Calculated properties

Calculations on WZrC2 in #187 ((0001) plane strained biaxially by -2%) with revPBE yield an average volume per atom of 11.5 Å3/atom. Calculations on GaAl3PAs3 in R3m with PBE yield an electron band mass of 0.10 m₀. Calculations on ordered NiSe0.5S0.5 in #187 with rSCAN yield an average electron speed at the Fermi level of 3.696 10⁵ m/s. With PET-OMAD-S (machine-learned potential), we obtain for ZrTi3Si4 in Pmmm an isotropic shear modulus μ (Hill approximation) of 41.14 GPa and an isotropic Young's modulus in the Voigt–Reuss–Hill (VRH) scheme of 111.3 GPa.